{"compound": "TiSi2", "space_group": "Fddd", "system": "zinc atoms randomly occupying silicon lattice sites, concentration 18% on the silicon sublattice, 11.9 per 100 sites overall", "method": "r2SCAN on PBEsol geometries", "density of states at the Fermi level [states/(eV atom)]": 0.53}